Calculated properties

| formula | system | functional | remark | result |
|---|---|---|---|---|
| the reaction Ru(C6H6)(chd)* → Ru(chd)* + C6H6* on Ru(0001) precovered with 7.5 H per nm² | 1.59 nm² cell, chd: 1,3-cyclohexadiene | harmonic transition-state theory on RPBE//rev-vdW-DF2 | the path may rise further; only an estimate, as no saddle converged; may be too fast, as any rise to the separated fragments isn't counted; the reactant is unbound in this method, so this means little | decadic logarithm of the forward rate coefficient in s⁻¹ at 200 °C 1.0; decadic logarithm of the forward rate coefficient in s⁻¹ at 300 °C 3.0; decadic logarithm of the forward rate coefficient in s⁻¹ at 400 °C 4.4 |
| reaction MoCp(CO)2* → Mo(CO)2* + (Cp)* on Mo(321) | - | harmonic transition-state theory on r2SCAN+rVV10//rev-vdW-DF2 | the same calculation in rev-vdW-DF2 missed its lab check on barriers; the saddle has no imaginary mode on a rigid slab; the barrier may be too low, as DFT didn't follow the whole path; the saddle is mainly another motion than the bond's breaking | decadic logarithm of the forward rate coefficient in s⁻¹ at 200 °C 10.6; decadic logarithm of the forward rate coefficient in s⁻¹ at 300 °C 11.1; decadic logarithm of the forward rate coefficient in s⁻¹ at 400 °C 11.4; log10 of the backward rate constant in site⁻¹ s⁻¹ at 300 °C and unit coverages 5.1 |
| RhCl(CO)* → Rh(CO)* + Cl* on Rh(211) | - | harmonic transition-state theory on rev-vdW-DF2 | this method missed its lab check on barriers | decadic logarithm of the forward rate coefficient in s⁻¹ at 200 °C 10.9; decadic logarithm of the forward rate coefficient in s⁻¹ at 300 °C 11.3; decadic logarithm of the forward rate coefficient in s⁻¹ at 400 °C 11.6; log10 of the backward rate constant in site⁻¹ s⁻¹ at 300 °C and unit coverages 9.7 |
| SiHF3* → SiF3* + H* on Ir(111) | - | harmonic transition-state theory on rev-vdW-DF2 | this method missed its lab check on barriers; the path may rise further; it probably has a faster way to split; only an estimate, as no saddle converged | decadic logarithm of the forward rate coefficient in s⁻¹ at 200 °C 12.0; decadic logarithm of the forward rate coefficient in s⁻¹ at 300 °C 12.1; decadic logarithm of the forward rate coefficient in s⁻¹ at 400 °C 12.1; log10 of the backward rate constant in site⁻¹ s⁻¹ at 300 °C and unit coverages -0.4; log₁₀ of the surface reaction probability per collision from the gas phase at 300 °C -1.4 |